WMoSe4, sheet by PW91 -> electron affinity 3.58 eV
In2AlAs2Sb in Imm2, (100) surface, 6.5 Å film by PBE -> electron affinity 4.54 eV
rhombohedral ordered SnS0.2Se0.8(11-20) in No. 166, 8.4 Å thick film by PBEsol -> electron affinity 3.88 eV
In2AlP3 in Imm2, (010) surface, 12.2 Å film by HSE06@PBE -> electron affinity 3.78 eV
orthorhombic CsCNS(100) in No. 62, 7.9 Å thick film by revTPSS -> electron affinity 1.07 eV
B1 cadmium selenide(110), 4.0 Å thick film by PBEsol -> electron affinity 4.33 eV; vs measured: CdSe (hexagonal, P63mc): electron affinity 4.95 eV
alpha-quartz germanium dioxide(0001), 5.8 Å thick film by PBE -> electron affinity 6.14 eV
monoclinic BeCd4Se2Te3(010) in No. 8, 6.5 Å thick film by HSE06@PBE -> electron affinity 3.63 eV
lead iodide (PbI2), thallium at the lead position (Tl_Pb) in a sheet, 1 in every 12 substituted by LDA -> electron affinity 5.63 eV
antimony telluride (Sb2Te3), 2D sheet by PBE+D3(BJ) -> electron affinity 4.14 eV
Al5PAs4 in Imm2, (100) surface, 8.0 Å film by PBEsol -> electron affinity 4.32 eV
Si2N2O, (110) film, about 9 Å thick, with P for the outermost N by LAK -> electron affinity 3.65 eV
orthorhombic zinc monoantimonide(100) in No. 61, 9.4 Å thick film by LAK -> electron affinity 3.83 eV
InGa2Al2As5 in R3m, (11-20) surface, 4.1 Å film by PBEsol -> electron affinity 3.73 eV
arsenic telluride (As2Te3), 2D sheet by HSE03 -> electron affinity 4.10 eV
RbAgHfTe3 in P21/m, (010) surface, 12.5 Å film by HSE06 -> electron affinity 3.51 eV
ZnSiCS in R3m, (11-20) surface, 8.2 Å film by PBEsol -> electron affinity 4.11 eV
zinc-blende AlP in F-43m, (110) surface, 13.6 Å film by PBE -> electron affinity 4.62 eV
rhombohedral ordered LiTa0.5Nb0.5O3(11-20) in No. 148, 5.2 Å thick film by PBE (remark: doubtful: the cells may differ in a second way, such as a distortion that only some of them made, so their differences needn't come from the stated change) -> electron affinity 2.98 eV
W2MoS4Se2, neutral S vacancy (site 2 of 4) in a sheet, 27-atom cell by HSE06@PBE (remark: doubtful) -> electron affinity 4.10 eV
layered perovskite KLaTiO4(100), 7.6 Å thick film by LDA -> electron affinity 2.01 eV
rhombohedral ordered Rb0.5K0.5Cl(11-20) in No. 166, 6.8 Å thick film by PBE -> electron affinity 1.52 eV
2H-gallium antimonide(10-10), 11.4 Å thick film by PBE -> electron affinity 4.08 eV; vs measured: GaSb (cubic, F-43m): electron affinity 4.06 eV (300 K)
TiAsCl, sheet by HSEsol (remark: doubtful) -> electron affinity 4.08 eV